Computed values

monoclinic HfTi5N5 (hafnium titanium nitride) (C2/m), Zr_Ti defect (site 1 of 3), 20% Zr
functional: DFT (LDA)
density of states within about 0.4 eV of the Fermi level: 0.440 states/eV per atom

trigonal intermetallic YZr3Al8 (P3m1), Zr_Al^{×} defect (site 1 of 4), 36-atom cell
functional: TM
density of states within about 0.4 eV of the Fermi level: 0.491 states/eV per atom

tetragonal intermetallic W4Cr5 (I4/mmm)
functional: DFT (PBEsol)
density of states within about 0.4 eV of the Fermi level: 0.756 states/eV per atom

cubic MgCo6GaC2 (magnesium cobalt gallium carbide) (Fm-3m), Co_Mg^{×} defect, 40-atom cell
functional: DFT (r2SCAN)
density of states within about 0.4 eV of the Fermi level: 0.524 states/eV per atom
spin polarisation near the Fermi level: -22.57 %
largest spin moment on one atom: 2.302 μB

MnCo2Sn (Fm-3m)
functional: DFT (PBEsol)
density of states within about 0.4 eV of the Fermi level: 0.450 states/eV per atom
largest spin moment on one atom: 3.146 μB
experiment: ordered moment 3.6 μB (L2_1, for Mn)

trigonal intermetallic Pt2Cu (P3m1), V_Cu^{×} defect (next to 5 Cu and 7 Pt), 36-atom cell
functional: DFT (r2SCAN)
density of states within about 0.4 eV of the Fermi level: 0.786 states/eV per atom

cubic intermetallic Cu7Sn (Fm-3m), Bi_Sn defect, 1 in 4
functional: DFT (r2SCAN)
density of states within about 0.4 eV of the Fermi level: 0.295 states/eV per atom

tetragonal Y2RuFeSi2 (yttrium ruthenium iron silicide) (P-4m2), Ga_Si defect, 1 in 8
functional: TM
density of states within about 0.4 eV of the Fermi level: 0.762 states/eV per atom